DFT results

ZnNiPd6 (space group P4/mmm) by optPBE-vdW => volume 14.8 Å³ per atom
SrLi2Cu (space group Cmcm) by r²SCAN => volume 24.4 Å³ per atom
TiVO4 (space group P-421m) by GGA-PBEsol => volume 10.0 Å³ per atom
BaSrNH (space group P63mc), at the lattice parameters of BaCaNH by HSE06+BSE => median energy of the optical transitions 4.672 eV